First-principles data

r2SCAN+D3(BJ) predicts that a neutral F vacancy (2-fold site) in PdHF6 (space group C2/m) (32-atom cell, from the pure elements) has a formation energy E_f of 2.27 eV.

DFT (PBEsol) gives the Ga2Al2NP3(010) surface (space group #8) (film thickness 7.3 Å) a surface energy of 0.80 J/m^2.

DFT (r2SCAN) predicts that WMn4Al (space group #216) has a density of states within about 0.4 eV of the Fermi energy of 0.750 states/eV per atom, a DOS spin polarization near EF of 49.29 % and a largest local magnetic moment (spin contribution) of 1.406 μ_B.

BEEF-vdW gives the PdAuAg(100) surface (space group #5) (film thickness 6.9 Å) a density of states within about 0.2 eV of the Fermi energy of 0.406 states/eV per atom.